Calculated properties

| Crystal | Space group | System | Method | Remark | Result |
|---|---|---|---|---|---|
| LiAg | I41/amd | (001)-oriented surface, thickness t = 7.5 Å | PBE+D4 | doubtful | density of states N(E) averaged over approximately EF ± 0.2 eV 0.261 states/eV per atom |
| WRuO4 | - | (100) surface slab, ~10 Å slab cut parallel to {110} of the tetragonal parent structure, with Se occupying the outermost O sites | LDA | - | density of states N(E) averaged over approximately EF ± 0.2 eV 0.566 states/eV per atom; electron spin polarization in an energy window around EF -13.72 %; largest atomic spin magnetic moment 0.431 μB |
| LaRu2P2 | I4/mmm | - | PBEsol | - | density of states N(E) averaged over approximately EF ± 0.2 eV 0.494 states/eV per atom |
| body-centered cubic Mo | - | (001)-oriented surface, thickness t = 9.5 Å | PBEsol | - | density of states N(E) averaged over approximately EF ± 0.2 eV 0.984 states/eV per atom |
| CoFe | Imma | (010)-oriented surface, thickness t = 5.9 Å | PBEsol | - | density of states N(E) averaged over approximately EF ± 0.2 eV 0.800 states/eV per atom; electron spin polarization in an energy window around EF -59.50 %; largest atomic spin magnetic moment 2.733 μB |
| Au2Cu5 | C2/m | (100)-oriented surface, thickness t = 4.4 Å | PBEsol | - | density of states N(E) averaged over approximately EF ± 0.2 eV 0.350 states/eV per atom |
| β-WP2 | - | (010)-oriented surface, thickness t = 5.6 Å | r2SCAN | - | density of states N(E) averaged over approximately EF ± 0.2 eV 0.664 states/eV per atom |
| LaPd2As2 | I4/mmm | - | r2SCAN+SOC | - | density of states N(E) averaged over approximately EF ± 0.2 eV 0.286 states/eV per atom |
| 3R-NbS2 | - | - | PBE | - | density of states N(E) averaged over approximately EF ± 0.2 eV 0.868 states/eV per atom; mean Fermi speed 2.477 10⁵ m/s |
| VSnSe4 | P2/m | nanosheet, 1 monolayer | PBE+D3(BJ) | - | density of states N(E) averaged over approximately EF ± 0.2 eV 0.502 states/eV per atom; electron spin polarization in an energy window around EF 62.63 %; largest atomic spin magnetic moment 0.960 μB |
| HfZrCN | P3m1 | (11-20) surface, 8.0 Å film | PBE | - | density of states N(E) averaged over approximately EF ± 0.2 eV 0.506 states/eV per atom |
| Hf2Se3Te | Cm | - | vdW-DF-C09 | doubtful | density of states N(E) averaged over approximately EF ± 0.2 eV 0.100 states/eV per atom |
| ZrC | - | (001) surface slab, thickness ≈ 9 Å, Hf substituted for the outermost Zr | RPBE | - | density of states N(E) averaged over approximately EF ± 0.2 eV 0.162 states/eV per atom |
| HfTe2 | P-3m1 | - | r2SCAN | - | density of states N(E) averaged over approximately EF ± 0.2 eV 0.231 states/eV per atom; mean Fermi speed 4.687 10⁵ m/s |
| TiCoSi | Pnma | (100) surface, 6.1 Å film | r2SCAN | - | density of states N(E) averaged over approximately EF ± 0.2 eV 0.814 states/eV per atom |
| fcc Sc | - | - | LDA | - | density of states N(E) averaged over approximately EF ± 0.2 eV 1.681 states/eV per atom; mean Fermi speed 2.953 10⁵ m/s |
| MoFe2B4 | Immm | - | PBEsol | - | density of states N(E) averaged over approximately EF ± 0.2 eV 0.531 states/eV per atom; electron spin polarization in an energy window around EF -62.03 %; largest atomic spin magnetic moment 0.716 μB |
| PtPdSi2 | Pmn21 | (010) surface, 5.6 Å film | r2SCAN | - | density of states N(E) averaged over approximately EF ± 0.2 eV 0.529 states/eV per atom |
| Sn2Pb3Si3 | P3m1 | (11-20)-oriented surface, thickness t = 4.4 Å | PBE | doubtful | density of states N(E) averaged over approximately EF ± 0.2 eV 0.348 states/eV per atom |
| NbN | - | (11-20) surface slab, thickness ≈ 8 Å, Hf substituted for the outermost Nb | PBE | - | density of states N(E) averaged over approximately EF ± 0.2 eV 0.615 states/eV per atom |
| LaC2 | - | (001) surface slab, thickness ≈ 13 Å, I substituted for the outermost C | r2SCAN | - | density of states N(E) averaged over approximately EF ± 0.2 eV 0.261 states/eV per atom |
| TiNbN2 | I41/amd | (001)-oriented surface, thickness t = 4.3 Å | PBE | - | density of states N(E) averaged over approximately EF ± 0.2 eV 0.646 states/eV per atom |
| CaF2-type NiSi2 | - | (111)-oriented surface, thickness t = 6.2 Å | rev-vdW-DF2 | - | density of states N(E) averaged over approximately EF ± 0.2 eV 0.429 states/eV per atom |
| SnSi3 | Pmma | - | RPBE | - | density of states N(E) averaged over approximately EF ± 0.2 eV 0.148 states/eV per atom |